Simulation summary

r2SCAN meta-GGA gives BiMgRh$_2$O$_6$ in R3 an EFG V$_{zz}$ (Bi) of 20.0 ×10²¹ V/m², a η of the EFG at Bi of 0.00, a Bi quadrupolar coupling magnitude of 204 MHz, a highest nuclear quadrupole resonance frequency of bismuth of 34.0 MHz, an EFG V$_{zz}$ (Mg) of 0.91 ×10²¹ V/m² and a η of the EFG at Mg of 0.00. r2SCAN meta-GGA gives CsPdP$_2$O$_7$ in C2 an EFG V$_{zz}$ (Cs) of -4.27 ×10²¹ V/m², a η of the EFG at Cs of 0.38, a Cs quadrupolar coupling magnitude of 0.354 MHz, a highest nuclear quadrupole resonance frequency of cesium of 0.075 MHz, an EFG V$_{zz}$ (P) of 5.26 ×10²¹ V/m² and a η of the EFG at P of 0.45. r2SCAN meta-GGA gives BaCuAsS$_3$ in Pbam an EFG V$_{zz}$ (Cu) of 2.03 ×10²¹ V/m², a η of the EFG at Cu of 0.42, a Cu quadrupolar coupling magnitude of 10.8 MHz and a highest nuclear quadrupole resonance frequency of copper of 5.56 MHz. r2SCAN+rVV10 predicts that Sr$_2$CaAg$_3$Bi$_4$ in P-4m2 has an EFG V$_{zz}$ (Sr) of 1.28 ×10²¹ V/m², a η of the EFG at Sr of 0.67, a Sr quadrupolar coupling magnitude of 9.42 MHz, a highest nuclear quadrupole resonance frequency of strontium of 1.51 MHz, an EFG V$_{zz}$ (Ca) of -0.85 ×10²¹ V/m² and a η of the EFG at Ca of 0.00.